ZnSe in No. 160, evaluated at temperature T = 300 K
functional: DFT (r2SCAN)
phonon thermal conductivity in the a direction inside one 100 nm grain: 7.5 W/(m K)
lattice thermal conductivity κL of an individual 100 nm crystallite along the b axis: 7.5 W/(m K)
phonon thermal conductivity in the c direction inside one 100 nm grain: 6.8 W/(m K)

MgZnSe2 in No. 160
functional: r2SCAN+rVV10 and r2SCAN
max. longitudinal piezo coefficient e: 0.17 C/m²
largest longitudinal piezoelectric charge coefficient: 2.9 pC/N
maximum shear piezoelectric coefficient d: 5.6 pC/N
magnitude of the piezoelectric charge constant under hydrostatic pressure: 0.1 pC/N
max. longitudinal piezo voltage constant g: 39.6 mV m/N
maximum piezoelectric coupling k² for the thickness mode: 0.4 %

Ba2HOAt in No. 12
functional: r2SCAN+rVV10
average second-order on-site IFC of Ba atoms: 94 N/m
average second-order on-site IFC of O atoms: 82 N/m
average second-order on-site IFC of H atoms: 39 N/m
average second-order on-site IFC of At atoms: 31 N/m

Ba2SnS3F2 in No. 62
functional: DFT (r2SCAN)
rms vibrational amplitude of Ba in the a direction at 298 K: 0.094 Å
root mean square displacement (RMSD) of Ba along the crystallographic b axis at 298 K: 0.101 Å
√⟨u_c²⟩ of Ba at 298 K: 0.097 Å
rms vibrational amplitude of Sn in the a direction at 298 K: 0.100 Å
root mean square displacement (RMSD) of Sn along the crystallographic b axis at 298 K: 0.090 Å
√⟨u_c²⟩ of Sn at 298 K: 0.109 Å